{"compound": "MgInAlO4", "space_group": "R3m", "system": "+2% uniaxial strain along [0001]", "method": "r2SCAN", "computed smallest direct gap [eV]": 3.454}
{"compound": "AgC2N3 (silver dicyanamide)", "space_group": "Pnma, No. 62", "system": "under biaxial strain of +2% in the (001) plane", "method": "vdW-DF2", "computed smallest direct gap [eV]": 3.832}
{"compound": "HgMg2Se3TeZn", "space_group": "Pmm2, No. 25", "method": "r2SCAN+D3(BJ)", "mean electronic relative permittivity": 6.263, "long-wavelength refractive index (mean over directions)": 2.503}
{"compound": "C4MoTi4W", "space_group": "Pm, No. 6", "method": "HSE06", "volume [Å³/atom]": 11.4}
{"compound": "Lu3MgO", "space_group": "Pm-3m, No. 221", "method": "PBEsol", "density [g/cm³]": 9.344, "mean distance to the nearest neighbour [Å]": 2.517, "lattice constant a [Å]": 4.648, "mean distance from the Lu site to its 2 nearest neighbours [Å]": 2.324}
{"compound": "Na4InI5", "space_group": "Immm", "method": "r2SCAN", "remark": "doubtful", "mean electron effective mass [m_e]": 0.35}
{"compound": "CO2 (carbon dioxide)", "space_group": "Cc, No. 9", "method": "DD-RSH-CAM", "computed smallest direct gap [eV]": 12.71}
{"compound": "ZnZr2", "space_group": "I4/mmm, No. 139", "method": "HSE06", "computed band gap [eV]": 0.00}
{"compound": "Co2P2Ti", "space_group": "P-3m1, No. 164", "method": "MACE-MPA-0 (machine-learned potential)", "volume [Å³/atom]": 13.1}
{"compound": "Rb2V2Br5Cl", "space_group": "Amm2", "method": "LDA", "remark": "not the ground state", "largest spin moment on one atom [μB]": 2.740}
{"compound": "BrO4Sb3", "space_group": "P4/mmm, No. 123", "method": "GW (G0W0@r2SCAN)", "computed smallest direct gap [eV]": 2.166, "median energy of the optical transitions [eV]": 6.264}
{"compound": "CaF6MgRb2", "space_group": "Fm-3m, No. 225", "method": "MS2", "mean electron effective mass [m_e]": 0.49}
{"compound": "A15 Nb3Sn", "space_group": "Pm-3n", "system": "-1% uniaxial strain along [111]", "method": "LDA", "density of states within about 0.2 eV of the Fermi level [states/eV per atom]": 1.477}
{"compound": "AlAs3Ga2InSb", "space_group": "Cm, No. 8", "system": "under biaxial strain of +1% in the (100) plane", "method": "r2SCAN", "lattice constant a [Å]": 8.333, "lattice constant b [Å]": 8.428, "lattice constant c [Å]": 7.270, "density [g/cm³]": 5.013, "mean distance to the nearest neighbour [Å]": 2.519, "shortest distance from Al to its first shell of neighbours [Å]": 2.476}
{"compound": "half-Heusler RuTeZr", "system": "under uniaxial strain of +0.8% in the [111] direction", "method": "r2SCAN", "volume [Å³/atom]": 20.8}
{"compound": "CdS (cadmium sulfide)", "space_group": "R3m, No. 160", "method": "r2SCAN+D3(BJ)-ATM", "static dielectric constant": 8.8, "lab value": "CdS (P63mc): static permittivity = 9.53 (single crystal, SAW substrate)"}
{"compound": "D019 Fe3Ga", "space_group": "P63/mmc", "system": "+0.8% uniaxial strain along [0001]", "method": "PBEsol", "net magnetic moment [μB/atom]": 1.60}
{"compound": "ordered Si0.5Sn0.5", "space_group": "P-6m2, No. 187", "system": "at 0.5 GPa", "method": "HSE06", "computed smallest direct gap [eV]": 0.709}
{"compound": "Pd3Zn", "space_group": "Pm-3m, No. 221", "method": "HISS", "computed band gap [eV]": 0.00}
{"compound": "S4SeTeY4", "space_group": "C2/m, No. 12", "method": "PBEsol", "volume [Å³/atom]": 27.9}
{"compound": "ClFO6S2Sc2", "space_group": "Pm, No. 6", "method": "HSE06", "computed band gap [eV]": 5.34}
{"compound": "VW3", "space_group": "P4/mmm, No. 123", "method": "r2SCAN", "density [g/cm³]": 16.37, "mean distance to the nearest neighbour [Å]": 2.708, "lattice constant a [Å]": 4.419, "lattice constant c [Å]": 3.130, "mean distance from the V site to its 8 nearest neighbours [Å]": 2.708}
{"compound": "GeIrPdSi", "space_group": "P4mm, No. 99", "method": "r2SCAN", "resistivity times mean free path, ρλ (in the basal plane) [10⁻¹⁶ Ω m²]": 13.36, "resistivity times mean free path, ρλ (along c) [10⁻¹⁶ Ω m²]": 10.19}
{"compound": "CuPd7", "space_group": "Fm-3m, No. 225", "method": "LDA", "remark": "doubtful", "density of states within about 0.2 eV of the Fermi level [states/eV per atom]": 1.540}